{"compound": "Cs2MgTe2", "space_group": "P42/mcm, tetragonal", "method": "r2SCAN with spin-orbit coupling", "VB-edge spin splitting Δv from r2SCAN [meV]": 0.000, "linear-in-k spin-splitting parameter of the valence band edge from r²SCAN [eV Å]": 0.00, "relative weight of the Rashba component in the r2SCAN valence-band-edge spin texture [%]": 0.00, "r2SCAN spin splitting at the conduction band minimum [meV]": 0.000, "r²SCAN linear spin-splitting constant α_CBM [eV Å]": 0.00}
{"compound": "Nb3VO6(SO4)4", "space_group": "P1, triclinic", "method": "r2SCAN with spin-orbit coupling", "VB-edge spin splitting Δv from r2SCAN [meV]": 4, "Rashba parameter at the VBM (r2SCAN) [eV Å]": 0.05, "r2SCAN spin splitting at the conduction band minimum [meV]": 0.000, "αR (CBM, r2SCAN) [eV Å]": 0.02, "valley splitting Δv of the valence band edge at the r²SCAN level [meV]": 0.000}
{"compound": "Bi2TeO6", "space_group": "P212121, orthorhombic", "method": "r2SCAN with spin-orbit coupling", "VB-edge spin splitting Δv from r2SCAN [meV]": 4, "r2SCAN spin splitting at the conduction band minimum [meV]": 307, "r²SCAN linear spin-splitting constant α_CBM [eV Å]": 1.71, "r2SCAN Rashba fraction of the CBM spin texture [%]": 0.00, "r²SCAN single-axis weight of the spin polarisation at the bottom of the conduction band [%]": 100}
{"compound": "LuAcSe3", "space_group": "Pnma, orthorhombic", "method": "r2SCAN with spin-orbit coupling", "VB-edge spin splitting Δv from r2SCAN [meV]": 0.000, "linear-in-k spin-splitting parameter of the valence band edge from r²SCAN [eV Å]": 0.00, "relative weight of the Rashba component in the r2SCAN valence-band-edge spin texture [%]": 0.00, "r2SCAN spin splitting at the conduction band minimum [meV]": 0.000, "r²SCAN linear spin-splitting constant α_CBM [eV Å]": 0.00}
{"compound": "CsMgSiTe3", "space_group": "P-31m, trigonal", "method": "r2SCAN with spin-orbit coupling", "VB-edge spin splitting Δv from r2SCAN [meV]": 0.000, "linear-in-k spin-splitting parameter of the valence band edge from r²SCAN [eV Å]": 0.00, "relative weight of the Rashba component in the r2SCAN valence-band-edge spin texture [%]": 0.00, "r2SCAN spin splitting at the conduction band minimum [meV]": 0.000, "r²SCAN linear spin-splitting constant α_CBM [eV Å]": 0.00}
{"compound": "W18CS35", "space_group": "P3m1, trigonal", "method": "r2SCAN with spin-orbit coupling", "VB-edge spin splitting Δv from r2SCAN [meV]": 0.000, "linear-in-k spin-splitting parameter of the valence band edge from r²SCAN [eV Å]": 0.00, "relative weight of the Rashba component in the r2SCAN valence-band-edge spin texture [%]": 0.00, "r2SCAN spin splitting at the conduction band minimum [meV]": 79, "valley splitting Δv of the valence band edge at the r²SCAN level [meV]": 0.000}
{"compound": "SrGaSbO", "space_group": "R3m, rhombohedral", "method": "r2SCAN with spin-orbit coupling", "VB-edge spin splitting Δv from r2SCAN [meV]": 0.000, "linear-in-k spin-splitting parameter of the valence band edge from r²SCAN [eV Å]": 0.00, "relative weight of the Rashba component in the r2SCAN valence-band-edge spin texture [%]": 0.00, "r2SCAN spin splitting at the conduction band minimum [meV]": 11, "r²SCAN linear spin-splitting constant α_CBM [eV Å]": 0.52}
{"compound": "Cs2Ca2BiSb", "space_group": "P4mm, tetragonal", "method": "r2SCAN with spin-orbit coupling", "VB-edge spin splitting Δv from r2SCAN [meV]": 0.000, "linear-in-k spin-splitting parameter of the valence band edge from r²SCAN [eV Å]": 0.00, "relative weight of the Rashba component in the r2SCAN valence-band-edge spin texture [%]": 0.00, "r2SCAN spin splitting at the conduction band minimum [meV]": 0.000, "r²SCAN linear spin-splitting constant α_CBM [eV Å]": 0.04}
{"compound": "K3In2AlTe6", "space_group": "I4/mcm, tetragonal", "method": "r2SCAN with spin-orbit coupling", "VB-edge spin splitting Δv from r2SCAN [meV]": 0.000, "linear-in-k spin-splitting parameter of the valence band edge from r²SCAN [eV Å]": 0.00, "relative weight of the Rashba component in the r2SCAN valence-band-edge spin texture [%]": 0.00, "r2SCAN spin splitting at the conduction band minimum [meV]": 0.000, "r²SCAN linear spin-splitting constant α_CBM [eV Å]": 0.00}